| crystal | case | functional | remark | C_Q (e²qQ/h) of ¹⁷O [MHz] | asymmetry parameter η of the electric field gradient tensor |
|---|---|---|---|---|---|
| low-density non-crystalline InGaZnO$_4$ (mass density 5.53 g/cm³) | O atom (bonded to 1 In, 1 Ga and 1 Zn at 1.84 to 2.04 Å), quenched structure 7, no defects | r2SCAN meta-GGA | such values missed their lab check; a learned potential made the glass | 5.69 | 0.35 |